Calculated properties

mBEEF gives Ba2HgSOBr2 (Cm) (remark: doubtful: the cell and its end members may not have kept one structure) an alloy formation enthalpy from the C2/m parent compounds Ba<sub>2</sub>HgO<sub>2</sub>Br<sub>2</sub> and Ba<sub>2</sub>HgS<sub>2</sub>Br<sub>2</sub> of 42.19 meV/atom.